First-principles data

Crystal; Symmetry; Case; Functional; Surface energy [J/m²]
NaCrSe2; R-3m, no. 166; (11-20) surface, film thickness 5.5 Å; LDA; 0.9